Simulation summary

Task: estimate the DFT (r2SCAN) result for a dilute Sb solute in Co3NiSi4 [R3].
Answer: binding energy of Sb with a vacancy 0.59 eV